PBEsol predicts that the band of the bend of OH bonded to Ru and Si (one mode per cell) at the reacting site before the step O-Ru(C5H5)* + H2O + H2O → O-Ru(OH)* + CpH + H2O (earlier: RuCp2 binds at O-H and loses Cp as CpH) on hydroxylated α-cristobalite SiO2(101) (single silanols, 4.9 OH/nm²) (1.6 nm² cell) (remark: such values missed their lab check in r2SCAN+rVV10) has a harmonic frequency ω of 939 cm^-1.